Computed values

CoNiAl (P3m1, trigonal), (10-10) plane strained biaxially by -2.25%; WC; density of states within about 0.2 eV of the Fermi level 1.059 states/eV per atom; mean Fermi velocity 2.195 10⁵ m/s; spin polarisation near the Fermi level -32.31 %; largest spin moment on one atom 0.824 μB
InGaS2 (I222, orthorhombic); GLLB-SC; theoretical band gap 0.9 eV